DFT results

HSE gives Sn_Mn (5-fold site) in Mn₄N₃ (space group I4/mmm) (substitution level 1/20) a net μ_spin per cell of 1.569 μ_B and a largest on-site spin moment of 3.887 μ_B.
MS-B86bl predicts that V_La× in Ca₂LaTaN₄ (space group Pmn2₁) (cell size N_atoms = 32) has a net μ_spin per cell of 3 μ_B and a largest on-site spin moment of 0.442 μ_B.